Calculated properties

Calculations on Fe3InSn2 (Cmmm) with HSE06 (remark: not the ground state) yield a density of states within about 0.4 eV of the Fermi level of 0.359 states/eV per atom, a spin polarisation near the Fermi level of -14.52 % and a largest spin moment on one atom of 2.969 μB. With PBEsol, we obtain for Ca1 Ni1 Sb2 (No. 129) a density of states within about 0.4 eV of the Fermi level of 0.576 states/eV per atom. With SCAN+rVV10, we obtain for AuAg14Bi (Amm2) a density of states within about 0.4 eV of the Fermi level of 0.287 states/eV per atom. Calculations on Fe2 Pd1 Pt1 Si2 (No. 99) with HSE06 yield a density of states within about 0.4 eV of the Fermi level of 0.307 states/eV per atom, a spin polarisation near the Fermi level of -22.21 % and a largest spin moment on one atom of 2.618 μB.